Simulation summary

rev-vdW-DF2//r2SCAN+rVV10 run on α-quartz SiO₂(101̄0) surface with 7.6 vicinal Si-OH groups per nm², etch step (*O)SiF3 + HF(g) + NH3(g) → *OH + NH3(g) + SiF4(g) (HF breaking the last Si-O back bond, with NH3 as the proton's relay; once the site has reacted with 2 HF), periodic slab with a lateral area of 1.31 nm² (remark: not checked against measurements; a better way to the gas may need less) finished: energy required to desorb both gaseous products = 1.02 eV
r²SCAN run on ordered Hf₀.₅Zr₀.₅O₂ (space group Pc), scandium-vacancy pair (Sc_{Hf}–Vac_{O}), on the O sublattice with 2 Hf and 1 Zr neighbours, average bond length 2.11 Å, total magnetization 1 μB for q = -2 and 0 μB for q = -3, in a metastable structure at q = -2 (remark: the pair isn't bound at some charges; the host also self-traps holes; such energies were too low in their lab check) finished: Eem for hole capture at q = -3 (vertical, if radiative) = 3.48 eV
ωB97M-V/SMD//B3LYP-D4 with no outer waters run on [Co(C₂O₄)(OH)(H₂O)₃] in water, octahedral, singlet, ligand bound by 2 carboxyl O; ligand, in any protonation state: oxalate finished: HOMO level = -10.141 eV, lowest virtual orbital energy εL (possibly a diffuse state) = 0.011 eV, continuum solvation energy = -219.8 kJ mol⁻¹, magnitude of the dipole moment = 18.19 D
PBEsol on HSE06 geometries run on diamond (C), iridium at a substitutional site, charge 0, spin 1/2, about C3v symmetry, nucleus: C with 3 C at 1.49 to 1.52 Å and 1 Ir at 1.84 Å, 1.84 Å from the atom with the most spin, mean of 3 alike finished: A_iso(¹³C) = 0.03 MHz, dipolar part of the ¹³C hyperfine interaction, (A∥ − A_iso)/2 = 3.30 MHz, N↑ − N↓ in the atom's Voronoi cell = 0.037 electrons
r2SCAN on r2SCAN+rVV10 geometries run on (111) surface of TiN with a full NH overlayer where the next nitrogen layer would lie, surface N atom (bonded to H and 3 Ti, and to Ti of the adsorbate; donating an H bond to I; 0.1 Å above the adsorbate-free surface's top heavy atom; one of 2 alike) beside the adsorbed product of the step N-H* + TiI4 → N-TiI3* + HI, surface concentration Γ = 1.08 nm⁻² (remark: an idealized termination; the product may have lower forms) finished: ground-state QTAIM charge of N = -1.59 e, Bader charge on N in the core-hole state, including the charge of the hole = -1.42 e
r2SCAN ΔSCF on r2SCAN+rVV10 geometries run on GaN (101̄0) face with all top gallium sites singly occupied by NH₂ and all top nitrogen sites singly occupied by hydrogen, C atom (in C6H18HfN3; bonded to 3 H and N; one of 6 alike) of the adsorbed product of the step N-H* + Hf(NMe2)4 → N-Hf(NMe2)3* + HNMe2, surface concentration Γ = 1.01 nm⁻² (remark: not checked against measurements; the product may have lower forms) finished: core-level C 1s binding-energy shift relative to C bonded to 3 H and N in gaseous Hf(NMe2)4, a mean over 8 such atoms = -1.53 eV, initial state contribution to the C 1s XPS shift relative to C bonded to 3 H and N in Hf(NMe2)4 vapour, mean of 8 such atoms = -0.51 eV, ΔBE_final(C 1s) vs. gas-phase TDMAHf, C with 3 H and N neighbours, mean over 8 such atoms = -1.02 eV
PBEsol on HSE06 geometries run on A-La₂O₃, fluorine-silicon pair (F_{O}–Si_{La}), charge +1, spin 1/2, on the O site with 6 La at a mean 2.73 Å, about C1 symmetry, nucleus: Si with 4 O at 1.65 to 1.68 Å, part of the defect, 3.97 Å from the atom with the most spin (remark: this charge is never the stable one; the cell is far too small for this state; the isotropic part lacks core polarization) finished: Fermi-contact hyperfine coupling a for silicon-29 = -15.3 MHz, anisotropic HF interaction constant b for ²⁹Si (defined by A∥ = a + 2b) = -0.21 MHz
r2SCAN on HSE06 geometries run on θ-Al₂O₃, hydrogen-hydrogen pair (Hᵢ–Hᵢ), charge -1, spin 1/2, about C1 symmetry, nucleus: O with 3 Al at 1.76 to 1.86 Å, 2.34 Å from the atom with the most spin (remark: this charge is never the stable one) finished: ¹⁷O NQCC = 3.63 MHz, N↑ − N↓ in the atom's Voronoi cell = 0.043 electrons